Bi7Ta3O18 (P1) was studied in DFT (r2SCAN) (remark: without LO-TO splitting), where its highest-frequency Γ mode without LO–TO splitting equals 910 cm-1.